Within DFT (PBEsol), Si$_{2}$C$_{5}$ (Pna2$_{1}$, orthorhombic) is found to have a k²_max (thickness-shear mode) of 24.4 %, a largest transverse piezoelectric stress coefficient e$_{31}$,f of a film clamped in plane of 0.60 C/m2 and a largest ratio of the squared effective piezoelectric coefficient e$_{31}$,f to the absolute permittivity of 3.4 GPa.
Within DFT (r2SCAN), SiO$_{2}$ (silicon dioxide) (C2, monoclinic) is found to have a k²_max (thickness-shear mode) of 1.6 %.